* ZnTe/Mg0.375Zn0.625Te interface (substrate: ZnTe(001)): HSE06 + spin-orbit coupling conduction band offset ΔEc (positive if lower in the first layer) 0.057 eV, valence band offset ΔEv (positive if lower in the second layer) 0.233 eV, calculated band gap Eg of the first layer 1.989 eV, calculated band gap Eg of the second layer 2.279 eV
* Al0.125Ga0.875As0.625P0.375/Ga0.25Al0.75As interface (substrate: GaAs(001)): HSE06 + spin-orbit coupling conduction band offset ΔEc (positive if lower in the first layer) -0.027 eV, valence band offset ΔEv (positive if lower in the second layer) 0.253 eV, calculated band gap Eg of the first layer 1.734 eV, calculated band gap Eg of the second layer 1.961 eV
* MgAg(111) [Pm-3m]/ZrO2(111) [Fm-3m] stack: r²SCAN+rVV10 (remark: this method failed a lab check: work of separation) ideal work of separation 0.78 J m-2
* I-4 BPO4(100) on I4/mmm Ca4P2O(001): r²SCAN+rVV10 with HSE06 band edges valence band offset ΔEv (positive if lower in the substrate) -8.07 eV, conduction band offset ΔEc (positive if lower in the substrate) -0.47 eV
* F-43m CdS(100) on P3121 Te(10-10): r²SCAN+rVV10 ideal work of separation 0.37 J m-2, smallest cross-interface atomic separation 2.87 Å, interfacial dipole 0.46 eV
* Ti3SiC2(0001) [P63/mmc]/AgAlS2(103) [I-42d] stack: r²SCAN+rVV10 smallest cross-interface atomic separation 2.38 Å, interfacial dipole 0.21 eV
* interface between crystalline W and amorphous Al2O3: DFT (r2SCAN) (remark: a learned potential made the glass) vacuum WF of the gate electrode with the dielectric removed 4.778 eV, W_sep (unrelaxed) 2.535 J m-2
* MoN(10-10) [P63mc]/Ba2ZrO4(001) [I4/mmm] stack: r²SCAN+rVV10 (remark: this method failed a lab check: work of separation) ideal work of separation 1.05 J m-2